DFT results

r²SCAN+rVV10 gives the reaction GaEt3 → GaEt2* + Et* (dissociative adsorption) on Si(100)-p(2×2), bare, with buckled dimers (simulation cell of area 1.18 nm²) an outward dipole moment change of the cell, from the pre-step surface to the adsorbed products of 0.46 e Å.

r²SCAN+rVV10 predicts that the reaction O-H* + Nb(OEt)5 → O-Nb(OEt)4* + EtOH (first ligand exchange) on (101) surface of α-cristobalite SiO2 with 4.9 Q³ silanols per nm² (simulation cell of area 1.63 nm²) has a difference in surface-normal dipole per cell, reacted surface without any gaseous product minus the step's starting surface (positive towards the vacuum) of 0.79 e Å.

r²SCAN+rVV10 predicts that the etch step (*Ge)(*Si)(*SiH)GeH + H2O2(g) → (*Ge)(*Si)GeH(OH) + *SiH(OH) (H2O2 breaking the Ge-Si dimer bond) on dimerized Si0.5Ge0.5(100)-(2×1) with all dimer atoms singly capped by hydrogen (Ge bound before reaction to one H (1.54 Å), two Si (2.40 and 2.46 Å) and another Ge (2.44 Å), of which the 2.46 Å bond breaks, 1.22 nm² in-plane cell) (remark: one random arrangement of the alloy) has a post-reaction outward dipole of the simulation cell minus that of the pre-reaction surface (any gas-phase product excluded) of -0.01 e Å.

r²SCAN+rVV10 gives the reaction C2H5* + H* → C2H6(g) (recombinative desorption) at two top atoms that face each other across a trough (Ga-C2H5 and P-H) on (110) face of GaP, otherwise bare (simulation cell of area 1.25 nm²) a Δμz per cell at the TS relative to the surface before reaction (z along the outward normal) of 0.13 e Å and a difference in surface-normal dipole per cell, reacted surface without any gaseous product minus the step's starting surface (positive towards the vacuum) of -0.09 e Å.

r²SCAN+rVV10 predicts that the etch step Br2(g) → Br (on 1 O) + Br (on 1 Sn) (Br2 breaking its Br-Br bond) on clean rutile SnO2(110) surface (in-plane cell area of 1.29 nm²) (remark: may be too low, as electrons may enter the slab's coarsely sampled conduction band; sensitive to the slab's thickness) has a transition-state shift in the cell's outward dipole moment, referenced to the surface before the step of 0.06 e Å.

r²SCAN+rVV10 gives the etch step (*Ge)Ge(OH)3 + H2O(g) → *GeH + Ge(OH)4(g) (H2O breaking the last Ge-Ge back bond) on Ge(111):H (1 H per top Ge) (in-plane cell area of 1.25 nm²) a transition-state shift in the cell's outward dipole moment, referenced to the surface before the step of 0.35 e Å, a q_Hirshfeld(reacting O, TS) of -0.14 e, a q_Hirshfeld(reacting H, TS) of 0.09 e and a post-reaction outward dipole of the simulation cell minus that of the pre-reaction surface (any gas-phase product excluded) of 0.08 e Å.